r2SCAN+rVV10 run on (XeF2)(N2O4) (space group P-1) finished: average Bader volume of Xe = 31.4 Å3, average Bader volume of N = 6.3 Å3, average Bader volume of O = 15.0 Å3, average Bader volume of F = 16.1 Å3